Computed values

formula, space group, functional, result
nickel gold selenide NiAuSe2, "P2_1/m, monoclinic", DFT-r2SCAN, largest spin moment within a sphere 0.81 μB
Sr2Ag(BO3)2, "C2/m, monoclinic", DFT-r2SCAN, largest spin moment within a sphere 0.32 μB
Ti-Nb-Bi compound Ti5NbBi2, "I4/mmm, tetragonal", DFT-r2SCAN, largest spin moment within a sphere 0.77 μB
yttrium manganese sulfide Y3MnS6, "Cmc2_1, orthorhombic", DFT-r2SCAN, largest spin moment within a sphere 3.57 μB; best other order less best altermagnet -2.1 meV per magnetic atom
strontium magnesium iridium oxide Sr2MgIrO6, "I4/m, tetragonal", DFT-r2SCAN, largest spin moment within a sphere 1.11 μB
Mg-Mn-Rh compound Mg2MnRh3, "Cmmm, orthorhombic", DFT-r2SCAN, largest spin moment within a sphere 3.74 μB
Ti-Au-Ga compound TiAuGa, "P6_3/mmc, hexagonal", DFT-r2SCAN, largest spin moment within a sphere 0.90 μB; best other order less best altermagnet -30 meV per magnetic atom
Zr3CoGa, C2/m, DFT-r2SCAN, largest spin moment within a sphere 0.63 μB
MgCr3O9, Cc, r²SCAN+U, largest spin moment within a sphere 0.65 μB; mean spin splitting in the top 1 eV of filled states 0.008 eV; mean spin splitting in the bottom 1 eV of empty states 0.020 eV; best other order less best altermagnet 0.3 meV per magnetic atom
Cr-Fe-Al compound CrFe7Al4, "P-3m1, trigonal", DFT-r2SCAN, largest spin moment within a sphere 2.61 μB
francium ytterbium telluride FrYbTe2, "R-3m, rhombohedral", r²SCAN+rVV10, largest spin moment within a sphere 0.55 μB
sodium nickel palladium oxide Na4NiPd3O8, "C2/m, monoclinic", r²SCAN+U, largest spin moment within a sphere 1.68 μB
rubidium nickel uranium telluride Rb2Ni2UTe4, "P-1, triclinic", r²SCAN+rVV10, largest spin moment within a sphere 2.28 μB
Ba5Gd8Zn4O21, I4/m, DFT-r2SCAN, largest spin moment within a sphere 6.86 μB; best other order less best altermagnet -0.1 meV per magnetic atom
OsOBr2, "Immm, orthorhombic", r²SCAN+rVV10, largest spin moment within a sphere 0.34 μB
Sr2La2CuMnO8, "C2/m, monoclinic", r²SCAN+U, largest spin moment within a sphere 2.57 μB
maricite sodium iron phosphate, -, r²SCAN+U, largest spin moment within a sphere 3.41 μB; mean spin splitting in the top 1 eV of filled states 0.001 eV; mean spin splitting in the bottom 1 eV of empty states 0.007 eV; best other order less best altermagnet -0.3 meV per magnetic atom
V3Ga (vanadium-gallium), "Cmcm, orthorhombic", DFT-r2SCAN, largest spin moment within a sphere 0.78 μB; best other order less best altermagnet -12 meV per magnetic atom
Sc3Co4Al, Pmmm, DFT-r2SCAN, largest spin moment within a sphere 1.12 μB
Ce-Ni-In compound CeNiIn, "P-62m, hexagonal", DFT-r2SCAN, largest spin moment within a sphere 0.83 μB
FeZn, Pmma, DFT-r2SCAN, largest spin moment within a sphere 2.72 μB
CaFe2Al9, P6/mmm, DFT-r2SCAN, largest spin moment within a sphere 1.03 μB
SrGe2F11, "Ima2, orthorhombic", DFT-r2SCAN, largest spin moment within a sphere 0.44 μB; mean spin splitting in the top 1 eV of filled states 0.003 eV; mean spin splitting in the bottom 1 eV of empty states 0.00 eV; best other order less best altermagnet 0.0 meV per magnetic atom
rubidium copper americium sulfide RbCuAmS3, "Cmcm, orthorhombic", r²SCAN+rVV10, largest spin moment within a sphere 5.57 μB; best other order less best altermagnet -139 meV per magnetic atom